Relaxed structures from a DFT study of these cases:
- cleavage on the (01-11) plane of SiO2 (P3121); α-quartz structure
- the (01-11) surface of SiO2 (P3121); α-quartz structure

They can include metastable forms, forms that only their symmetry keeps from distorting, and reference structures, such as a clean host or a free molecule. Many lattices were held, and may come from another functional. Learned potentials proposed many of the starting structures, and made any amorphous part.

A slab (30 O and 15 Si atoms), relaxed in r2SCAN with the first 12 atoms held:
45
Lattice="4.9146 0 0 2.4573 6.8851 0 0 0 30.4" pbc="T T F"
Si 5.07 3.041 13.453
O 7.059 6.466 13.912
O 1.093 1.833 13.966
Si 1.151 0.224 14.117
O 4.135 3.586 14.655
O 4.135 6.75 15.598
Si 3.608 3.227 16.136
O 3.55 1.618 16.287
O 2.144 3.871 16.341
Si 2.613 0.41 16.799
O 4.602 3.835 17.257
O 6.007 6.087 17.311
O 2.959 1.197 7.931
O 0.632 1.591 7.954
Si 4.32 0.823 8.621
O 7.024 6.117 8.851
Si 1.813 1.442 9.052
O 1.713 0.104 10.007
O 4.334 1.623 10.071
O 2.052 2.651 10.128
Si 3.038 5.83 10.174
O 3.844 4.428 10.308
Si 3.563 2.878 10.737
O 6.908 6.029 11.394
O 3.977 2.69 12.291
Si 6.12 5.819 12.778
O 6.035 4.219 12.959
O 4.65 6.496 12.991
Si 6.067 4.477 17.473
O 1.612 0.958 17.937
O 1.657 4.15 18.982
Si 1.007 0.639 19.387
O 4.436 1.284 19.498
O 3.498 5.918 19.638
Si 2.578 4.704 20.2
O 1.949 1.344 20.49
Si 3.476 1.83 20.695
O 3.468 3.454 20.756
O 6.592 5.336 21.391
O 3.998 1.078 22.043
Si 6.277 6.419 22.552
O 4.747 6.148 23.006
O 2.338 6.235 23.826
Si 3.826 6.674 24.229
O 1.849 0.563 25.426

A slab (30 O and 15 Si atoms), relaxed in r2SCAN with the first 12 atoms held:
45
Lattice="4.9146 0 0 2.4573 6.8851 0 0 0 30.4" pbc="T T F"
Si 5.07 3.041 13.453
O 7.059 6.466 13.912
O 1.093 1.833 13.966
Si 1.151 0.224 14.117
O 4.135 3.586 14.655
O 4.135 6.75 15.598
Si 3.608 3.227 16.136
O 3.55 1.618 16.287
O 2.144 3.871 16.341
Si 2.613 0.41 16.799
O 4.602 3.835 17.257
O 6.007 6.087 17.311
O 2.962 1.198 7.93
O 0.635 1.593 7.954
Si 4.323 0.826 8.622
O 7.025 6.119 8.852
Si 1.815 1.444 9.051
O 1.715 0.107 10.007
O 4.337 1.627 10.07
O 2.054 2.654 10.127
Si 3.04 5.834 10.175
O 3.844 4.431 10.313
Si 3.563 2.881 10.738
O 6.908 6.033 11.394
O 3.977 2.689 12.292
Si 6.119 5.82 12.778
O 6.035 4.219 12.958
O 4.65 6.497 12.992
Si 6.067 4.477 17.472
O 1.611 0.957 17.936
O 1.656 4.148 18.981
Si 1.005 0.638 19.386
O 4.434 1.285 19.494
O 3.494 5.918 19.638
Si 2.576 4.703 20.2
O 1.948 1.344 20.489
Si 3.475 1.83 20.692
O 3.467 3.453 20.755
O 6.588 5.33 21.392
O 3.999 1.076 22.037
Si 6.275 6.419 22.548
O 4.742 6.152 23
O 2.334 6.234 23.823
Si 3.821 6.679 24.222
O 1.844 0.572 25.418

A slab (30 O and 15 Si atoms), relaxed in r2SCAN with the first 11 atoms held:
45
Lattice="4.9146 0 0 2.4573 6.8851 0 0 0 28.3" pbc="T T F"
O 4.135 3.586 11.998
O 4.135 6.75 12.941
Si 3.608 3.227 13.479
O 3.55 1.618 13.63
O 2.144 3.871 13.684
Si 2.613 0.41 14.142
O 4.602 3.835 14.601
O 6.007 6.087 14.655
Si 6.066 4.479 14.806
O 1.678 0.955 15.343
O 1.678 4.119 16.287
O 6.376 4.721 6.345
O 3.423 6.701 6.813
O 4.561 2.159 7.059
Si 0.947 1.303 7.255
Si 2.387 5.424 7.334
O 2.163 2 7.946
O 3.463 4.407 8.094
Si 3.563 2.833 8.173
O 6.64 6.264 8.631
O 4.151 2.413 9.618
Si 6.088 5.871 10.089
O 5.977 4.253 10.243
O 4.635 6.541 10.33
Si 5.073 3.041 10.804
O 7.084 6.442 11.238
O 1.106 1.839 11.315
Si 1.165 0.221 11.454
Si 1.165 0.599 16.831
O 4.627 1.264 17.047
O 3.563 5.867 16.969
Si 2.616 4.664 17.48
O 2.177 1.165 17.955
O 3.519 3.453 18.041
Si 3.63 1.835 18.196
O 6.608 5.292 18.667
O 4.183 1.442 19.654
Si 6.02 4.872 20.112
O 5.92 3.298 20.19
O 4.62 5.706 20.339
Si 4.844 2.281 20.951
Si 3.404 6.402 21.03
O 2.104 5.546 21.226
O 0.965 1.005 21.472
O 3.918 2.984 21.939

A slab (30 O and 15 Si atoms), relaxed in r2SCAN with the first 13 atoms held:
45
Lattice="4.9146 0 0 2.4573 6.8851 0 0 0 29.3" pbc="T T F"
Si 6.066 5.858 12.79
O 6.007 4.249 12.941
O 4.602 6.502 12.995
Si 5.07 3.041 13.453
O 7.059 6.466 13.912
O 1.093 1.833 13.966
Si 1.151 0.224 14.117
O 4.135 3.586 14.655
O 4.135 6.75 15.598
Si 3.608 3.227 16.136
O 3.55 1.618 16.287
O 2.144 3.871 16.341
Si 2.613 0.41 16.799
O 3.553 2.145 6.293
Si 2.529 1.456 7.157
O 4.803 6.737 7.296
O 1.53 2.094 8.254
O 3.077 4.853 8.457
Si 4.366 5.776 8.52
O 5.67 5.208 9.24
O 3.425 6.809 9.603
Si 0.904 1.586 9.659
O 4.296 2.074 9.79
Si 2.249 5.401 9.942
O 3.067 4.28 10.827
O 1.874 2.002 10.866
Si 3.331 2.716 10.959
O 6.572 6.236 11.291
O 4.075 2.425 12.339
O 4.609 3.833 17.262
O 5.999 6.093 17.337
Si 6.074 4.479 17.481
O 1.593 0.955 17.921
O 1.686 4.155 18.98
Si 0.991 0.674 19.382
O 4.431 1.341 19.487
O 3.478 5.96 19.677
Si 2.575 4.725 20.221
O 1.947 1.4 20.453
Si 3.473 1.873 20.694
O 3.48 3.491 20.781
O 6.53 5.31 21.387
O 3.93 1.013 22.008
Si 5.78 6.412 22.285
O 4.549 6.105 23.106

A slab (30 O and 15 Si atoms), relaxed in r2SCAN with the first 12 atoms held:
45
Lattice="4.9146 0 0 2.4573 6.8851 0 0 0 30.4" pbc="T T F"
Si 5.07 3.041 13.453
O 7.059 6.466 13.912
O 1.093 1.833 13.966
Si 1.151 0.224 14.117
O 4.135 3.586 14.655
O 4.135 6.75 15.598
Si 3.608 3.227 16.136
O 3.55 1.618 16.287
O 2.144 3.871 16.341
Si 2.613 0.41 16.799
O 4.602 3.835 17.257
O 6.007 6.087 17.311
O 2.153 1.209 7.78
O 4.641 1.305 7.772
Si 3.421 0.68 8.59
Si 0.944 1.439 8.812
O 6.212 5.986 8.888
O 5.554 2.772 9.733
O 1.027 0.101 9.782
O 3.294 1.575 9.993
O 3.314 4.305 10.039
Si 2.49 5.716 10.005
Si 4.081 2.918 10.474
O 6.644 5.972 11.386
O 4.22 2.783 12.091
Si 6.073 5.789 12.854
O 4.609 6.461 13.012
O 6.105 4.217 13.134
Si 6.068 4.477 17.47
O 1.613 0.962 17.936
O 1.663 4.147 18.976
Si 1.017 0.661 19.395
O 4.457 1.331 19.511
O 3.487 5.938 19.645
Si 2.565 4.722 20.197
O 1.975 1.358 20.486
Si 3.491 1.856 20.714
O 3.457 3.485 20.787
O 6.555 5.359 21.368
O 4.02 1.097 22.054
Si 6.266 6.444 22.544
O 4.72 6.278 22.991
O 2.311 6.126 23.803
Si 3.786 5.569 24.096
O 4.218 4.556 25.123

A slab (30 O and 15 Si atoms), relaxed in r2SCAN with the first 13 atoms held:
45
Lattice="4.9146 0 0 2.4573 6.8851 0 0 0 29.3" pbc="T T F"
Si 6.066 5.858 12.79
O 6.007 4.249 12.941
O 4.602 6.502 12.995
Si 5.07 3.041 13.453
O 7.059 6.466 13.912
O 1.093 1.833 13.966
Si 1.151 0.224 14.117
O 4.135 3.586 14.655
O 4.135 6.75 15.598
Si 3.608 3.227 16.136
O 3.55 1.618 16.287
O 2.144 3.871 16.341
Si 2.613 0.41 16.799
O 3.064 0.04 7.857
O 5.099 1.769 7.951
Si 3.59 1.488 8.404
O 2.364 2.507 8.474
O 3.075 5.472 8.61
Si 4.582 6.034 8.873
Si 1.085 1.83 9.404
O 5.615 4.871 9.384
O 1.651 0.342 9.878
O 4.151 1.74 10.038
Si 2.193 5.204 10.006
O 3.305 4.268 10.747
O 1.597 2.489 10.867
Si 3.209 2.701 11.067
O 6.65 6.153 11.282
O 3.951 2.423 12.449
O 4.607 3.83 17.267
O 5.998 6.091 17.338
Si 6.072 4.477 17.48
O 1.594 0.956 17.923
O 1.684 4.154 18.98
Si 0.993 0.672 19.382
O 4.435 1.341 19.49
O 3.479 5.957 19.675
Si 2.574 4.723 20.218
O 1.951 1.391 20.457
Si 3.475 1.871 20.696
O 3.477 3.489 20.781
O 6.532 5.315 21.386
O 3.936 1.017 22.012
Si 5.794 6.415 22.296
O 4.582 6.103 23.144

A slab (30 O and 15 Si atoms), relaxed in r2SCAN with the first 11 atoms held:
45
Lattice="4.9146 0 0 2.4573 6.8851 0 0 0 28.3" pbc="T T F"
O 4.135 3.584 11.998
O 4.135 6.747 12.941
Si 3.608 3.224 13.479
O 3.55 1.616 13.63
O 2.144 3.868 13.684
Si 2.613 0.407 14.142
O 4.602 3.832 14.601
O 6.007 6.085 14.655
Si 6.066 4.476 14.806
O 1.678 0.953 15.344
O 1.678 4.116 16.287
O 0.948 0.202 6.391
O 3.056 2.087 7.106
Si 1.591 1.446 7.308
O 5.545 2.739 7.326
O 3.805 4.659 7.611
Si 3.202 6.148 7.757
Si 4.075 3.082 7.896
O 6.655 6.009 8.459
O 1.534 0.45 8.625
O 4.045 2.757 9.487
Si 6.449 5.791 10.076
O 6.002 4.26 10.306
O 5.458 6.868 10.74
Si 5.026 3.053 10.759
O 2.973 5.996 10.769
O 0.983 1.745 11.168
Si 1.522 0.22 11.362
Si 1.522 0.595 16.923
O 3.44 5.955 17.117
O 3.001 0.832 17.545
O 5.43 1.704 17.516
Si 2.569 4.647 17.526
O 3.545 3.44 17.979
Si 3.991 1.909 18.208
O 6.502 4.943 18.798
O 1.534 0.364 19.66
O 4.198 1.691 19.826
Si 6.532 4.618 20.389
Si 0.745 1.552 20.528
O 1.348 3.041 20.674
O 3.088 4.961 20.959
Si 4.049 6.254 20.977
O 5.513 5.613 21.179
O 0.948 0.613 21.894

A slab (60 O and 30 Si atoms), relaxed in r2SCAN with the first 22 atoms held:
90
Lattice="2.4573 6.8851 0 -9.8292 0 0 0 0 28.3" pbc="T T F"
O -5.694 3.586 11.998
O -0.779 3.586 11.998
O -5.694 6.75 12.941
O -0.779 6.75 12.941
Si -6.221 3.226 13.479
Si -1.306 3.226 13.479
O -6.279 1.618 13.63
O -1.365 1.618 13.63
O -7.685 3.87 13.684
O -2.77 3.87 13.684
Si -7.217 0.41 14.142
Si -2.302 0.41 14.142
O -5.228 3.834 14.601
O -0.313 3.834 14.601
O -3.822 6.087 14.655
O 1.093 6.087 14.655
Si -3.764 4.478 14.806
Si 1.151 4.478 14.806
O -8.151 0.955 15.344
O -3.237 0.955 15.344
O -8.151 4.119 16.287
O -3.237 4.119 16.287
O -8.882 0.206 6.389
O -3.968 0.206 6.389
O -6.773 2.093 7.103
O -1.859 2.093 7.103
Si -8.237 1.45 7.305
Si -3.323 1.45 7.305
O -4.284 2.744 7.321
O 0.63 2.744 7.321
O -6.023 4.664 7.611
O -1.108 4.664 7.611
Si -6.626 6.153 7.755
Si -1.712 6.153 7.755
Si -5.754 3.086 7.895
Si -0.839 3.086 7.895
O -3.173 6.013 8.457
O 1.741 6.013 8.457
O -8.296 0.457 8.623
O -3.381 0.457 8.623
O -5.782 2.76 9.484
O -0.868 2.76 9.484
Si -3.38 5.796 10.075
Si 1.534 5.796 10.075
O -3.827 4.264 10.306
O 1.087 4.264 10.306
O -4.371 6.873 10.74
O 0.544 6.873 10.74
Si -4.803 3.057 10.759
Si 0.112 3.057 10.759
O -6.856 6 10.767
O -1.941 6 10.767
O -8.846 1.749 11.168
O -3.931 1.749 11.168
Si -8.307 0.224 11.361
Si -3.392 0.224 11.361
Si -8.306 0.596 16.924
Si -3.392 0.596 16.924
O -6.388 5.956 17.117
O -1.474 5.956 17.117
O -6.828 0.832 17.545
O -1.913 0.832 17.545
O -4.398 1.705 17.518
O 0.516 1.705 17.518
Si -7.26 4.647 17.526
Si -2.345 4.647 17.526
O -6.284 3.44 17.979
O -1.37 3.44 17.979
Si -5.837 1.909 18.21
Si -0.923 1.909 18.21
O -3.325 4.944 18.8
O 1.59 4.944 18.8
O -8.296 0.363 19.661
O -3.381 0.363 19.661
O -5.631 1.692 19.828
O -0.716 1.692 19.828
Si -3.296 4.618 20.39
Si 1.619 4.618 20.39
Si -9.084 1.552 20.529
Si -4.169 1.552 20.529
O -8.48 3.04 20.674
O -3.565 3.04 20.674
O -6.742 4.961 20.964
O -1.827 4.961 20.964
Si -5.78 6.255 20.98
Si -0.865 6.255 20.98
O -4.316 5.612 21.182
O 0.599 5.612 21.182
O -8.882 0.614 21.896
O -3.968 0.614 21.896

A slab (60 O and 30 Si atoms), relaxed in r2SCAN with the first 22 atoms held:
90
Lattice="2.4573 6.8851 0 -9.8292 0 0 0 0 30.2" pbc="T T F"
O -5.694 3.586 12.941
O -0.779 3.586 12.941
O -5.694 6.75 13.884
O -0.779 6.75 13.884
Si -6.221 3.227 14.422
Si -1.306 3.227 14.422
O -6.279 1.618 14.573
O -1.365 1.618 14.573
O -7.685 3.871 14.627
O -2.77 3.871 14.627
Si -7.217 0.41 15.085
Si -2.302 0.41 15.085
O -5.228 3.835 15.544
O -0.313 3.835 15.544
O -3.822 6.087 15.598
O 1.093 6.087 15.598
Si -3.764 4.479 15.749
Si 1.151 4.479 15.749
O -8.151 0.955 16.287
O -3.237 0.955 16.287
O -8.151 4.119 17.23
O -3.237 4.119 17.23
O -3.728 2.273 6.548
O -5.188 0.07 7.447
Si -4.785 1.614 7.637
O -6.19 2.386 7.78
Si -2.949 3.032 7.812
O -3.508 4.54 7.85
O -1.341 3.007 7.931
O -0.163 0.732 8.142
O -7.046 4.754 8.273
Si -3.676 6.037 8.395
O -5.23 6.51 8.507
Si -0.232 2.217 8.833
O -8.544 2.764 8.834
Si -6.826 6.279 8.751
O -3.771 2.058 8.887
Si -7.002 3.24 8.878
O -3.091 6.181 9.892
O 2.217 6.289 10.168
O -6.26 3.013 10.342
O -0.723 2.433 10.392
O -3.965 4.055 11.114
O 1.03 4.234 11.26
Si -3.777 5.65 11.259
Si 1.2 5.836 11.333
O -0.26 6.534 11.34
O -5.225 6.363 11.424
Si -5.112 2.992 11.536
Si 0.096 2.988 11.701
O -4.415 1.571 11.921
O -8.823 1.739 12.181
Si -3.875 0.106 12.397
O -2.724 6.026 12.415
Si -8.751 0.144 12.453
O 2.069 6.345 12.595
O -0.253 1.68 17.717
Si -8.742 0.761 17.772
Si -3.818 0.783 17.768
O -5.15 1.715 17.814
O -1.742 6.13 18.121
O -6.635 6.094 18.156
Si -2.533 4.777 18.543
Si -7.496 4.774 18.557
O -7.575 1.258 18.809
O -2.666 1.293 18.79
Si -6.169 2.035 19.032
Si -1.227 2.009 18.987
O -1.447 3.642 19
O -6.507 3.627 19.19
O 1.134 5.159 19.599
O -3.654 5.202 19.693
O -0.274 1.202 20.082
O -5.338 1.476 20.321
O -0.881 6.502 20.906
Si 0.428 5.53 21.022
O -2.091 2.615 21.206
Si -4.299 5.558 21.173
O -5.727 6.416 21.201
Si -9.573 0.421 21.414
Si -4.572 0.559 21.431
O 0.015 4.192 21.833
O 1.579 6.257 21.897
O -4.303 4.132 21.992
O -3.245 6.458 22.014
Si -0.845 2.919 22.287
Si -3.248 2.949 22.354
O 0.189 1.665 22.502
O -4.072 1.58 22.594
O -2.013 3.24 23.439
